| Compound | Space group | Case | Functional | Remark | Result |
|---|---|---|---|---|---|
| PuCl3 | P63/m | (0001) surface, 4.2 Å film | GGA-PBEsol | doubtful | DOS near EF (about ±0.2 eV) 1.907 states/eV per atom; spin polarization near EF 100 % |
| CoCu2Zr | I4/mmm | (100)-oriented surface, thickness t = 5.4 Å | HSE06 hybrid DFT | - | DOS near EF (about ±0.2 eV) 0.307 states/eV per atom; spin polarization near EF -29.41 %; maximum atom-resolved spin moment 1.920 μ_B |
| Ti2Co2Cu | P4/mbm | - | HSE06 hybrid DFT | - | DOS near EF (about ±0.2 eV) 0.483 states/eV per atom |
| Y3RhGa3Sn2 | - | (10-10) film, about 12 Å thick (on the ordered crystal's own axes), with Si for the outermost Sn | optB86b-vdW | - | DOS near EF (about ±0.2 eV) 0.381 states/eV per atom |
| AsC2GaMn4 | P-6m2 | - | GGA-PBEsol | - | DOS near EF (about ±0.2 eV) 0.596 states/eV per atom; spin polarization near EF -22.89 %; Hill-averaged shear modulus GH 98.12 GPa; Hill Young's modulus EH 252.7 GPa; stiffness matrix element C11 313.4 GPa; stiffness matrix element C12 124.2 GPa |
| CoGaZr4 | P4/mcc | (101)-oriented surface, thickness t = 6.2 Å | HSE06 hybrid DFT | - | DOS near EF (about ±0.2 eV) 0.753 states/eV per atom |
| N5Nb4 | I4/m | (110)-oriented surface, thickness t = 4.8 Å | HSE06 hybrid DFT | - | DOS near EF (about ±0.2 eV) 0.238 states/eV per atom |
| Hf8Al | I4/mmm | (001) surface, 4.3 Å film | optB88-vdW | - | DOS near EF (about ±0.2 eV) 0.956 states/eV per atom |
| InSn2 | I4/mmm | (001)-oriented surface, thickness t = 22.1 Å | DFT-LDA | - | DOS near EF (about ±0.2 eV) 0.535 states/eV per atom |
| MoO6RbTe | P312 | (11-20)-oriented surface, thickness t = 5.3 Å | TM | doubtful: the cell's symmetry or starting geometry may have kept it from a lower structure | DOS near EF (about ±0.2 eV) 0.046 states/eV per atom |
| Ag2Ba3Sn2 | C2/m | (010)-oriented surface, thickness t = 4.9 Å | AM05 | - | DOS near EF (about ±0.2 eV) 0.615 states/eV per atom |
| WMo2AlN4 | P3m1 | - | HSE06 hybrid DFT | - | DOS near EF (about ±0.2 eV) 0.444 states/eV per atom |
| PtSi2Ti2 | P4/mbm | (100)-oriented surface, thickness t = 9.3 Å | HSE06 hybrid DFT | - | DOS near EF (about ±0.2 eV) 0.476 states/eV per atom |
| GaHf2Ni2 | P4/mbm | (100)-oriented surface, thickness t = 10.3 Å | HSE06 hybrid DFT | - | DOS near EF (about ±0.2 eV) 0.615 states/eV per atom |
| AuGa2InLa | Imm2 | (100)-oriented surface, thickness t = 4.3 Å | N12 | - | DOS near EF (about ±0.2 eV) 0.724 states/eV per atom |
| Co2Ni2Pd | I4/mmm | - | r2SCAN meta-GGA | - | DOS near EF (about ±0.2 eV) 0.779 states/eV per atom; spin polarization near EF -62.17 %; maximum atom-resolved spin moment 2.055 μ_B |